Computed values

| compound | symmetry | system | functional | result |
|---|---|---|---|---|
| SrNi2Ge2 | I4/mmm | - | r²SCAN | plasma energy 5.2 eV; root mean square Fermi speed 0.54 ×10⁶ m/s; states of both spins at Fermi level 0.62 per eV per atom; electron phonon coupling lambda 0.82; transport electron phonon coupling 0.96; phonon energy below which half of the transport coupling lies 6.6 meV |
| monoclinic TiO(SO4) (titanyl sulfate) | C2/c, No. 15 | electron carriers | HSE06 + spin-orbit coupling | highest power factor over relaxation time (300 K) 19 ×10¹⁰ W/(m K² s); highest power factor over relaxation time (600 K) 29 ×10¹⁰ W/(m K² s); highest power factor over relaxation time (900 K) 30 ×10¹⁰ W/(m K² s) |